Calculated properties

formula; space group; system; theory; remark; result
amorphous gallium zinc oxide with an atomic Ga:Zn ratio of 2:1; -; O atom (bonded to 3 Ga at 1.82 to 1.91 Å), quenched, defect-free, sample ID 7; LAK on r²SCAN geometries; "such values missed their lab check; a learned potential made the glass"; ¹⁷O QCC (C_Q) 5.69 MHz
the reaction TiCpCl3* + H* → TiCl3* + CpH* on Si/Ti-terminated C54-TiSi2(131) (axes a < b < c); -; -; harmonic transition-state theory on rev-vdW-DF2; "this method missed its lab check on barriers; the saddle is only one stage's, and another may be higher; DFT didn't follow the whole path"; "base-10 logarithm of the per-site forward rate constant in s⁻¹ at 200 °C and unit coverages -3.1; base-10 logarithm of the per-site forward rate constant in s⁻¹ at 300 °C and unit coverages -0.4; base-10 logarithm of the per-site forward rate constant in s⁻¹ at 400 °C and unit coverages 1.5; 300 °C reverse rate constant per site at unit coverages, log10(k/s⁻¹) -6.1"
4H-SiC; P63mc; Mg on Si's site next to P on C's site, 4H polytype, charge +1, spin 1, on the quasi-cubic site of C and the quasi-cubic site of Si, about Cs symmetry, nucleus: Si with 4 C at 1.86 to 1.92 Å, 1.89 Å from the atom with the most spin, mean of 2 alike; r²SCAN on HSE06 geometries; the isotropic part lacks core polarization; "²⁹Si a_iso 12.1 MHz; ²⁹Si anisotropic hyperfine parameter b (with A∥ = a + 2b) -0.82 MHz"
aqueous oxidation of the Si-Si bond of SiH(OSiH3)(SiH3)-SiH3 (a cluster model of silicon's native oxide) by H2SO5; -; +3 explicit H2O, [etchant] = 1 mol/L, preassociated, alternative to the lowest path, single-step oxidation; PBE0-D3(BJ)/SMD//B3LYP-D4; this method missed its lab check; ΔG‡ at 25 °C (maximum rise in G from the reactants or any prior minimum) 101.2 kJ/mol
O at a subsurface interstitial site of Si-terminated MnP-structured RhSi(011); -; b shortest, c longest (b < a < c), O layer of 5.1 nm⁻², 4 per cell, least tightly bound atom in the most stable site at depth ≤ 2.15 Å, with the others still on the surface; rev-vdW-DF2; "this method missed its lab check on pure metals; reference state: metastable, as a structure with a displaced host atom lies lower"; energy relative to the adsorbed state O* 1.16 eV
aqueous complexation of the [Cd(C₂H₃O₂)(H₂O)₆]⁺ cation by the C₂H₃O₂⁻ anion to produce [Cd(C₂H₃O₂)₂(H₂O)₃] + 3 H₂O; -; ligand, in any protonation state: acetate; ωB97M-V/SMD//B3LYP-D4 with no outer waters; "this method missed its lab check; the method's mean absolute error on like measurements is 9.3 log units"; "binding constant expressed as log10 K at 25 °C 9.3; standard Gibbs free energy of reaction at 25 °C -53.3 kJ/mol"
amorphous indium gallium oxide with an atomic In:Ga ratio of 2:1; -; In atom (bonded to 6 O at 2.06 to 2.37 Å) (the lower in coupling of 2 such), quenched, defect-free, sample ID 4; r²SCAN with semicore states; "such values missed their lab check, which had only other elements; a learned potential made the glass"; ¹¹⁵In nuclear quadrupole coupling constant (C_Q) -181 MHz
gas-phase electron-impact dissociative ionization WF₄(OH) + e⁻ → OH⁺ + WF₄ + 2e⁻; -; -; CCSD(T)//ωB97X-D3(BJ); not checked against measurements; thermochemical onset at 0 K 16.83 eV
CH₂OH* → CH₂* + OH* on the Si-terminated HfSi(210) surface (b < c < a); -; -; optB88-vdW//rev-vdW-DF2; not checked against measurements; ΔE_r (each adsorbed species calculated separately) -1.70 eV
gas-phase dissociative ionization e⁻ + MgCp(CF3) → Mg(CF3) + Cp⁺ + 2 e⁻; -; -; ωB97M-V//ωB97X-D3(BJ); not checked against measurements; thermochemical onset at 0 K 11.98 eV
atomic O on the Ru(10-10) surface; -; the most weakly bound atom of an adsorbed layer of 10.1 O atoms/nm² (7 per cell), with the others left on the surface, most stable site; rev-vdW-DF2; -; "max. host atom displacement (combined effect of all O in the cell) 0.20 angstrom; O-induced host strain energy (supercell total for all O atoms) 0.95 eV"
sapphire (aluminum(III) oxide); -; Hf_Al–Hf_Al pair, most stable configuration of each charge state; DD-r²SCAN; not checked against measurements; "trace of the relaxation volume tensor for q = +1, E_F at the VBM 21.2 Å3; Ω_rel for q = +1 with E_F at the conduction-band minimum 29.2 Å3"